Computed values

Ba3Ta2O8 (R-3m) by r²SCAN => shear modulus 28 GPa, Young's modulus 74 GPa
MgAgAs-type PrNiBi by r²SCAN => shear modulus 45 GPa, Young's modulus 114 GPa